Simulation summary

Formula  System  Theory  Remark  Outward kinetic energy left to the F3Si once it has escaped (estimated after a recoil of 9.189 eV) [eV]
Si0.5Ge0.5 (100) (2×1) dimer-reconstructed surface, one H per dimer atom, partly F-substituted (4.9 F/nm² in place of H)  recoil ejection of F from the surface, kick along the outward normal to the F atom, which has 1 F-Si bond to the surface and is outermost, 1.22 nm² cell at 0 K  r2SCAN molecular dynamics  not checked against measurements; it's so stretched that it may come apart  0.80